Relaxed structures from a DFT study of the reaction IrCl(CO)3* → IrCl(CO)2* + CO* on Ir(111) precovered with 7.8 O per nm²

They can include metastable forms and reference structures, such as a clean host or a free molecule. Learned potentials proposed many of the starting structures, and made any amorphous part.

A slab (Ir96O8), relaxed in rev-vdW-DF2 with the first 64 atoms held:
104
Lattice="10.9144 0 0 -5.4572 9.4522 0 0 0 27.5" pbc="T T F"
Ir 1.364 0.788 6
Ir 4.093 0.788 6
Ir 6.822 0.788 6
Ir 9.55 0.788 6
Ir 0 3.151 6
Ir 2.729 3.151 6
Ir 5.457 3.151 6
Ir 8.186 3.151 6
Ir -1.364 5.514 6
Ir 1.364 5.514 6
Ir 4.093 5.514 6
Ir 6.822 5.514 6
Ir -2.729 7.877 6
Ir 0 7.877 6
Ir 2.729 7.877 6
Ir 5.457 7.877 6
Ir 0 0 8.228
Ir 2.729 0 8.228
Ir 5.457 0 8.228
Ir 8.186 0 8.228
Ir -1.364 2.363 8.228
Ir 1.364 2.363 8.228
Ir 4.093 2.363 8.228
Ir 6.822 2.363 8.228
Ir -2.729 4.726 8.228
Ir 0 4.726 8.228
Ir 2.729 4.726 8.228
Ir 5.457 4.726 8.228
Ir -4.093 7.089 8.228
Ir -1.364 7.089 8.228
Ir 1.364 7.089 8.228
Ir 4.093 7.089 8.228
Ir 0 1.575 10.456
Ir 2.729 1.575 10.456
Ir 5.457 1.575 10.456
Ir 8.186 1.575 10.456
Ir -1.364 3.938 10.456
Ir 1.364 3.938 10.456
Ir 4.093 3.938 10.456
Ir 6.822 3.938 10.456
Ir -2.729 6.301 10.456
Ir 0 6.301 10.456
Ir 2.729 6.301 10.456
Ir 5.457 6.301 10.456
Ir -4.093 8.665 10.456
Ir -1.364 8.665 10.456
Ir 1.364 8.665 10.456
Ir 4.093 8.665 10.456
Ir 1.364 0.788 12.684
Ir 4.093 0.788 12.684
Ir 6.822 0.788 12.684
Ir 9.55 0.788 12.684
Ir 0 3.151 12.684
Ir 2.729 3.151 12.684
Ir 5.457 3.151 12.684
Ir 8.186 3.151 12.684
Ir -1.364 5.514 12.684
Ir 1.364 5.514 12.684
Ir 4.093 5.514 12.684
Ir 6.822 5.514 12.684
Ir -2.729 7.877 12.684
Ir 0 7.877 12.684
Ir 2.729 7.877 12.684
Ir 5.457 7.877 12.684
Ir 2.746 0.009 14.916
Ir 8.173 0 14.895
Ir 4.093 2.34 14.919
Ir 9.55 2.343 14.905
Ir 1.362 2.381 14.902
Ir 6.824 2.36 14.862
Ir 0.017 4.735 14.916
Ir 2.746 4.729 14.921
Ir 5.447 4.713 14.888
Ir 8.173 4.733 14.909
Ir -4.086 7.102 14.892
Ir -1.348 7.079 14.895
Ir 1.359 7.105 14.9
Ir 4.082 7.079 14.888
Ir 5.462 9.437 14.906
Ir 5.458 0.003 14.953
Ir -0.063 1.577 17.109
Ir 8.252 1.617 17.137
Ir -1.406 3.911 17.052
Ir 6.864 3.994 17.125
Ir -2.753 6.232 17.119
Ir 5.464 6.296 17.062
Ir 4.131 8.657 17.095
Ir 2.761 1.52 17.175
Ir 5.458 1.59 17.199
Ir 1.305 3.919 17.163
Ir 4.145 3.998 17.157
Ir -0.032 6.23 17.187
Ir 2.802 6.278 17.186
Ir -4.171 8.613 17.154
Ir -1.384 8.687 17.177
Ir 1.415 8.672 17.243
O 1.269 0.79 18.424
O 2.732 3.141 18.397
O -2.779 7.786 18.42
O -0.057 7.831 18.437
O 6.929 0.899 18.455
O 5.542 3.228 18.452
O 1.365 5.476 18.463
O 2.871 7.888 18.467
